DFT results

AM05 run on (11-20) h-WO3 surface in P6/mmm, 12.4 Å thick film finished: electron affinity = 6.27 eV [observed: WO3 (P21/c): electron affinity 6.4 eV]
DFT (PBEsol) run on ordered AlAs0.5Sb0.5 in P3m1, point defect V_Al^× (next to 1 As and 3 Sb), calculated in a cell of 36 atoms finished: mean outward NN displacement Δr around the defect = -0.364 Å, maximum atomic displacement in the host lattice = 0.419 Å
PET-OMat-S (machine-learned potential) run on ordered In0.5Ga0.5Sb in P3m1 finished: minimum optical phonon frequency ω_min at the Γ point (imaginary modes negative) = 31.58 cm-1
DFT (PBE) run on ordered ZnS0.5Te0.5 in R3m, point defect Cu_Zn (next to 3 S and 1 Te), substitution level 1/14 (remark: doubtful: it includes the strain energy of another functional's geometry) finished: substitution energy E_sub = 1.08 eV
DFT (PBE) run on RbKH2 in R-3m finished: G_Hill = 9.56 GPa, Young's modulus (Voigt–Reuss–Hill average) = 22.98 GPa, c11 = 25.08 GPa, c12 = 6.56 GPa, c13 = 6.87 GPa
DFT (PBE) run on Zr2NbMoC4 in C2/m, point defect Zr_Nb^×, 32-atom simulation cell, with respect to the elemental phases finished: E_form = -0.38 eV
DFT (PBE) run on (001) HfTi2N3 surface in Immm, 9.3 Å thick film finished: mean nearest-neighbor separation = 2.109 Å, distance between the top and bottom atomic planes of the slab = 7.696 Å, shortest nearest-neighbor distance = 2.039 Å
DFT (r2SCAN) run on CoPt2Cu in Pmmm, (110) surface, 8.6 Å film finished: WF = 5.12 eV
r2SCAN+SOC run on IrCuAl2 in Cmme, (110) surface, 10.8 Å film (remark: doubtful: it includes the strain energy of another functional's geometry) finished: surface energy = 1.77 J/m^2
r2SCAN+rVV10 run on BiIn2SbTe6 in Cm, isolated sheet, 1 monolayer (remark: doubtful: it includes the strain energy of another functional's geometry) finished: ΔHf = -0.23 eV atom⁻¹
DFT (PBEsol) run on (001) B1 MgS surface, 5.2 Å thick film finished: surface energy = 0.45 J/m^2
DFT (PBEsol) run on double perovskite LiSr2ReO6 in I4/m finished: computed band gap = 1.97 eV
PET-OMat-S+D3(BJ) (machine-learned potential) run on Hg3Zn3Se5Te in P3m1, neutral Hg vacancy (next to 1 Se and 3 Te), 36-atom cell, from the pure elements finished: E_form = 0.00 eV
DFT (r2SCAN) run on MgMnGe, (001)-cut slab, ≈13-Å-thick layer finished: largest atomic spin magnetic moment = 2.783 Bohr magnetons
DFT (LDA) run on (001) B1 InN surface, 18.6 Å thick film (remark: doubtful: it includes the strain energy of another functional's geometry) finished: surface energy = 1.10 J/m^2
DFT (PBEsol) run on Li2NbBiO6 in R-3 finished: ΔHf = -1.92 eV atom⁻¹
DFT (LDA) run on Al2SbBi in P-4m2 finished: unit-cell parameter a = 4.381 Å, unit cell dimension c = 6.177 Å
DFT (PBEsol) run on MgZnO2 in Cmmm, (010) surface, 3.9 Å film finished: WF = 4.40 eV
HSE03 run on (10-10) 4H-SiC surface, H-passivated thin film, t = 10.7 Å finished: computed band gap = 3.33 eV [observed: bulk SiC (4H, P63mc): band gap 3.3 eV (indirect)]
hybrid DFT (HSE06) run on ZnGaPS in R3m finished: computed widest DOS gap near the Fermi level EF = 2.798 eV, computed ε(lowest unoccupied) − ε(highest occupied) = 2.798 eV
DFT (PBE) run on (11-20) Cr3TaCN3 surface in P3m1, 4.1 Å thick film (remark: doubtful: it includes the strain energy of another functional's geometry) finished: surface energy = 2.55 J/m^2
DFT (PBE) run on rutile SnO2, point defect F_i^×, calculated in a cell of 24 atoms finished: total spin moment per cell = 1 Bohr magnetons, largest atomic spin magnetic moment = 0.279 Bohr magnetons
DFT (PBE) run on (100) Si3Ge2Sn surface in Imm2, H-passivated thin film, t = 4.1 Å finished: z_max − z_min of the non-H nuclei in the slab = 2.144 Å, shortest distance between non-H atoms = 2.349 Å
DFT (PBEsol) run on Ge4SSeTe2 in Cm finished: average volume per atom = 23.4 Å³ per atom